{"compound": "triclinic Mg2Au4Se3S5", "space_group": "P1, no. 1", "method": "optPBE-vdW", "remark": "doubtful: it includes the strain energy of another functional's geometry", "ΔH_mix relative to MgAu2Se4 (I41/a) and MgAu2S4 (I41/a) [meV atom⁻¹]": 2.727}